DFT-PBEsol run on RhAl [Pm-3m], randomly placed Mg atoms on Al sites, 6.1 per 100 lattice sites, or 12% of the Al sites finished: minimum interatomic distance r_min for Mg-Mg pairs = 2.94 Å, closest Mg···Al contact = 2.96 Å, closest Mg···Rh contact = 2.57 Å, minimum interatomic distance r_min for Al-Al pairs = 2.97 Å, closest Al···Rh contact = 2.50 Å, minimum interatomic distance r_min for Rh-Rh pairs = 2.88 Å